crystal	symmetry	case	functional	remark	(0/+1) defect level below the bottom of the conduction band [eV]
anatase titanium dioxide	#141	lithium interstitial	r2SCAN with HSE06 band edges	-	0.00
RbLuO2	R-3m	F on O's site	r2SCAN with HSE06 band edges	further charges may be stable	0.04